Computed values

At the r2SCAN meta-GGA level, the (10-10) surface of CaAuSb [P63mc] (12.1 Å film) shows a CBM depth below vacuum of 3.83 eV. According to r2SCAN meta-GGA, the point defect Cu_Zn (site 2 of 3) in magnesium zinc telluride (Mg₂Zn₅Te₇) [Imm2, no. 44] (substituted fraction x = 1/10) has an energy of substitution of 1.45 eV. According to GGA-PBEsol, the B2 CsH(110) surface (film thickness 10.5 Å) has an IP of 2.83 eV. According to HISS, the (001) surface of V-Pd compound V₄Pd₅ [I4/mmm, no. 139] (film thickness 5.5 Å) has a theoretical bandgap energy of 0.00 eV. At the DD-r2SCANH level, ordered Sr₀.₅Ca₀.₅PbTe₂ [P2/m, no. 10] shows a theoretical widest DOS gap near the Fermi level E_F of 2.368 eV and a theoretical highest occupied to lowest unoccupied eigenvalue gap of 2.368 eV. According to BEEF-vdW, the (010) surface of CaPtAl [Pbcm] (7.5 Å film) has a theoretical bandgap energy of 0.00 eV. According to HSE12s, the LaOH(110) surface [F4̄3m, no. 216] (film thickness 9.9 Å) has a CBM depth below vacuum of 0.86 eV. At the mBEEF level, yttrium lutetium sulfide (YLuS₃) [Cmcm, no. 63] shows a directional harmonic mean hole mass ⟨1/m_h*⟩⁻¹ of 0.661 mₑ.